1. reaction IrO(MeCp)* → Ir(MeCp)* + O* on Ir(211): harmonic transition-state theory on r²SCAN+rVV10//rev-vdW-DF2 (remark: the same calculation in rev-vdW-DF2 missed its lab check on barriers) log10 of the forward rate constant in s⁻¹ (200 °C) 8.6, log10 of the forward rate constant in s⁻¹ (300 °C) 9.3, log10 of the forward rate constant in s⁻¹ (400 °C) 9.9, log10 of the backward rate constant in s⁻¹ (300 °C, per site at unit coverages) 0.3
2. the reaction BF* + H* → HF* + B* on Rh(211): harmonic transition-state theory on rev-vdW-DF2 (remark: this method missed its lab check on barriers) log10 of the forward rate constant in s⁻¹ (200 °C, per site at unit coverages) -7.0, log10 of the forward rate constant in s⁻¹ (300 °C, per site at unit coverages) -3.5, log10 of the forward rate constant in s⁻¹ (400 °C, per site at unit coverages) -1.0, log10 of the backward rate constant in s⁻¹ (300 °C, per site at unit coverages) 8.7
3. the reaction cyclo[CH(O)CH2CHCHCHCH]* → cyclo[CCHCH2CH(O)CHCH]* + H* on Ru(10-15): harmonic transition-state theory on optB88-vdW//rev-vdW-DF2 (remark: the same calculation in rev-vdW-DF2 missed its lab check on barriers) log10 of the forward rate constant in s⁻¹ (200 °C) 5.1, log10 of the forward rate constant in s⁻¹ (300 °C) 6.5, log10 of the forward rate constant in s⁻¹ (400 °C) 7.5, log10 of the backward rate constant in s⁻¹ (300 °C, per site at unit coverages) 7.0
4. reaction Ta(N(CH3)2)* + H* → Ta* + HN(CH3)2* on Al-terminated Al3Ta(110): harmonic transition-state theory on RPBE//rev-vdW-DF2 (remark: the saddle is only one stage's, and another may be higher; DFT didn't follow the whole path) log10 of the forward rate constant in s⁻¹ (200 °C, per site at unit coverages) -2.9, log10 of the forward rate constant in s⁻¹ (300 °C, per site at unit coverages) -0.2, log10 of the forward rate constant in s⁻¹ (400 °C, per site at unit coverages) 1.6, log10 of the backward rate constant in s⁻¹ (300 °C, per site at unit coverages) 7.3
5. CHNH(a) → CNH(a) + H(a) on the (110) face of CsCl-prototype RuSi terminated by both Ru and Si: harmonic transition-state theory on rev-vdW-DF2 (remark: this method missed its lab check on barriers) log10 of the forward rate constant in s⁻¹ (200 °C) 5.2, log10 of the forward rate constant in s⁻¹ (300 °C) 6.6, log10 of the forward rate constant in s⁻¹ (400 °C) 7.5, log10 of the backward rate constant in s⁻¹ (300 °C, per site at unit coverages) 4.8
6. the reaction CH2NH* → CH2* + NH* on Al/Rh-terminated RhAl(110): harmonic transition-state theory on rev-vdW-DF2 (remark: this method missed its lab check on barriers) log10 of the forward rate constant in s⁻¹ (200 °C) 3.4, log10 of the forward rate constant in s⁻¹ (300 °C) 5.2, log10 of the forward rate constant in s⁻¹ (400 °C) 6.4, log10 of the backward rate constant in s⁻¹ (300 °C, per site at unit coverages) 3.8, log10 of the reaction probability per collision from the gas (300 °C) -1.1
7. release of N,N'-dimethylacetamidinate from adsorbed Al(Me-amd)I2 as Me-amd*, leaving AlI2*, on Al/Ir-terminated IrAl(110), Me-amd: N,N'-dimethylacetamidinate: harmonic transition-state theory on rev-vdW-DF2 (remark: this method missed its lab check on barriers; an adsorbate has partly split) log10 of the forward rate constant in s⁻¹ (200 °C) 10.0, log10 of the forward rate constant in s⁻¹ (300 °C) 10.5, log10 of the forward rate constant in s⁻¹ (400 °C) 10.9
8. Mo(NH2)I* → MoI* + NH2* on the Mo/N-terminated β-Mo2N(001) surface: harmonic transition-state theory on rev-vdW-DF2 (remark: this method missed its lab check on barriers; the program warned about an electronic state) log10 of the forward rate constant in s⁻¹ (200 °C) 1.0, log10 of the forward rate constant in s⁻¹ (300 °C) 3.1, log10 of the forward rate constant in s⁻¹ (400 °C) 4.6
9. reaction Mo((CH3)3CN)2(N(CH3)2)* → Mo((CH3)3CN)2* + N(CH3)2* on Mo(321): harmonic transition-state theory on RPBE//rev-vdW-DF2 log10 of the forward rate constant in s⁻¹ (200 °C) 8.7, log10 of the forward rate constant in s⁻¹ (300 °C) 9.6, log10 of the forward rate constant in s⁻¹ (400 °C) 10.2, log10 of the backward rate constant in s⁻¹ (300 °C, per site at unit coverages) -4.3
10. Al(CH3)3Br* + TiBr3* → Al(CH3)2Br* + Ti(CH3)Br3* step on the (110) surface of Al3Ti with Al termination: harmonic transition-state theory on rev-vdW-DF2 (remark: this method missed its lab check on barriers; the program warned about an electronic state; close to its periodic image, so may depend on the cell's size; the saddle is only one stage's, and another may be higher; DFT didn't follow the whole path) log10 of the forward rate constant in s⁻¹ (200 °C, per site at unit coverages) 9.6, log10 of the forward rate constant in s⁻¹ (300 °C, per site at unit coverages) 10.0, log10 of the forward rate constant in s⁻¹ (400 °C, per site at unit coverages) 10.2
11. reaction TiCpNCl2* → TiCpCl2* + N* on N/Ti-terminated TiN(100): harmonic transition-state theory on rev-vdW-DF2 (remark: this method missed its lab check on barriers; DFT didn't follow the whole path) log10 of the forward rate constant in s⁻¹ (200 °C) -8.7, log10 of the forward rate constant in s⁻¹ (300 °C) -5.2, log10 of the forward rate constant in s⁻¹ (400 °C) -2.7, log10 of the backward rate constant in s⁻¹ (300 °C, per site at unit coverages) 8.6
12. elementary step SiI3OH* + * → SiI3* + OH* on Si-terminated Mo3Si(110): harmonic transition-state theory on r²SCAN+rVV10//rev-vdW-DF2 (remark: the same calculation in rev-vdW-DF2 missed its lab check on barriers; DFT didn't follow the whole path) log10 of the forward rate constant in s⁻¹ (200 °C) -2.2, log10 of the forward rate constant in s⁻¹ (300 °C) 0.5, log10 of the forward rate constant in s⁻¹ (400 °C) 2.3, log10 of the backward rate constant in s⁻¹ (300 °C, per site at unit coverages) 0.5, log10 of the reaction probability per collision from the gas (300 °C) 0.0